DFT results

Compound, Space group, Method, Unscreened plasma energy of free electrons [eV], Least unscreened plasma energy over polarisations [eV], Lowest plasmon [eV], Sunlight absorbed by an opaque piece [%], Daylight through a 10 nm film [%], Width of hyperbolic range [eV]
ScIr4CuGa2, P4/mmm, r2SCAN, 4.46, 4.38, 20.04, 48, 21, 0.00